At the DFT (LDA) level, a sheet of GeBiSbTe4 [Cm] (1 layer) shows a calculated E_g^dir of 0.554 eV. When bulk GeBiSbTe4 (trigonal, R-3m) is measured, the band gap is 0.2 eV.

According to DFT-HSE06, the (0 1 0) surface of sinoite (Si2N2O) (thickness t = 11.1 Å) has a calculated E_g^dir of 4.645 eV.